Simulation summary

At the DFT-r2SCAN level, the (11-24) facet of NiAs-type barium oxide (P6_3/mmc) shows an ionization potential of 3.14 eV. In experiments on BaO (Fm-3m), the ionisation energy is 5 eV (photoemission threshold). At the DFT-r2SCAN level, the (0001) facet of trigonal Mg2LaP2 (P-3m1) shows a work function of 2.23 eV.